Simulation summary

B1 indium nitride, (001) slab, 4.6 Å film; GGA-PBE; density of states within about 0.2 eV of the Fermi level: 0.103 states/eV per atom